Calculated properties

| Compound | System | Functional | Remark | log₁₀ of the reaction probability per gas-surface collision at 300 °C, without blocking by the layer |
|---|---|---|---|---|
| the reaction Mo(PhEt)2* → Mo(cyclo[C(CHCH3)CHCHCHCHCH])(PhEt)* + H* on Mo(321) precovered with 7.8 H per nm² | 1.67 nm² cell, PhEt: ethylbenzene | harmonic transition-state theory on rev-vdW-DF2 | this method missed its lab check on clean surfaces' barriers; any barrier to entering the layer is left out; may be too fast, as any rise to the separated fragments isn't counted | 0.0 |